Calculated properties

We ran hybrid DFT (HSE06) on CaGaTiN3 in Cc, no. 9 and found that its computed energy band gap is 4.04 eV.